compound & space group & functional & remark & heat of formation [eV per atom] \\
\hline
Cu$_{2}$SeTe$_{2}$ & R$\bar{3}$m & r²SCAN & - & 0.00 \\
Fe$_{2}$LaPSi & I4mm & r2SCAN+rVV10 & - & -0.68 \\
Nb2W2CN & I-4m2 & r²SCAN & - & -0.46 \\
ordered K$_{0.5}$Rb$_{0.5}$AlSi & P4mm & HSE06 & doubtful: it includes the strain energy of another functional's geometry & -0.09 \\
Ca2In2Se5 & P-3m1 & LDA & - & -1.17 \\
Au$_{2}$CaS$_{4}$Si & Pmn2$_{1}$ & PBEsol & - & -0.73 \\
Se$_{6}$Ti$_{2}$Zr & P$\bar{3}$m1 & r2SCAN+D3(BJ) & - & -1.37 \\
AuSeSrTe$_{2}$Y & Cmcm & SevenNet-0 (machine-learned potential) & - & -1.32 \\
MgNY$_{3}$ & Pmmm & PBEsol & - & -0.74 \\
Ca2CuZnO4 & P4/mmm & PBEsol & - & -1.81 \\
AgBrCl$_{3}$Ga & P1 & r2SCAN+D3(BJ) & doubtful: it includes the strain energy of another functional's geometry & -1.07 \\
S$_{2}$Se$_{4}$V$_{3}$ & P$\bar{3}$m1 & LDA & doubtful: it includes the strain energy of another functional's geometry & -0.79 \\
Zr3PdZn2 & P4/mmm & MACE-MPA-0 (machine-learned potential) & - & -0.39 \\
Bi$_{2}$O$_{6}$PbSn & R3 & r²SCAN & - & -1.35 \\
AlCuNiZn & P4mm & LDA & doubtful: it includes the strain energy of another functional's geometry & -0.33 \\
Cu$_{3}$Ge$_{2}$Sc$_{3}$Si & P$\bar{6}$2m & optPBE-vdW & - & -0.65 \\
Mg2Rh2P & P4/mbm & HSE06 & - & -0.79 \\
Y2SbSe & R-3m & PBEsol & - & -1.54 \\
Cr$_{7}$Nb & I4/mmm & r2SCAN+rVV10 & doubtful: a missing or small moment may come from starting with too little spin, or none & 0.29 \\
Cr$_{4}$GaPtS$_{8}$ & F$\bar{4}$3m & LDA & doubtful: it includes the strain energy of another functional's geometry & -0.62 \\
PtRh & R$\bar{3}$m & vdW-DF3-opt2 & - & -0.01 \\
LiSiZr & P$\bar{6}$m2 & RPA@r2SCAN & - & -0.43 \\
ordered Cd$_{0.5}$Hg$_{0.5}$S$_{0.75}$Se$_{0.25}$ & Amm2 & LAK & doubtful: it includes the strain energy of another functional's geometry & -0.47 \\
Ti2InB2 & Cmmm & AM05 & - & -0.70 \\
KMgCuS2 & P2/c & SevenNet-0 (machine-learned potential) & - & -1.01 \\
Se$_{6}$Sn$_{2}$Ti & C2/m & r2SCAN+D3(BJ) & - & -0.68 \\
AlAs$_{2}$Ga$_{3}$GeSe & Cm & HSE06 & - & -0.44 \\
FI$_{7}$O$_{2}$Te$_{2}$ & P1 & rVV10 & - & -0.70 \\
In4SbAs3 & Pm-3m & HSE06 & doubtful: it includes the strain energy of another functional's geometry & -0.03 \\
ilmenite-type GeO$_{3}$Zn & R$\bar{3}$ & r2SCAN+D3(BJ) & - & -1.83 \\
AgAl$_{3}$Co$_{2}$ & P4/mmm & MS-B86bl & - & -0.45 \\
Be2Zn2STe3 & P-4m2 & PBEsol+D3 & - & -0.44 \\